Calculated properties

Y2Pd4ZnGe3 (space group P-4m2) / DFT (r2SCAN) / width of the photon-energy range with hyperbolic dispersion 0.00 eV / mean imaginary part of the interband dielectric function from 800 to 2500 nm 34
Co4 Ni1 Ti5 (space group P4/mmm, no. 123) / DFT (r2SCAN) / d ln M/d ln V 2.01 / bulk modulus 162 GPa
Au1 Ba2 Si3 (space group Fmmm, no. 69) / DFT (r2SCAN) / shear elastic modulus 44.3 GPa / tensile modulus 108 GPa / Poisson's coefficient ν 0.21 / density ρ 5.87 g/cm^3 / bulk modulus 61.7 GPa / universal anisotropy index A^U 0.29
In7 La3 Pd4 (space group C2/m, no. 12) / DFT (r2SCAN) / NN Pd–In separation 2.69 angstrom / NN La–Pd separation 3.13 angstrom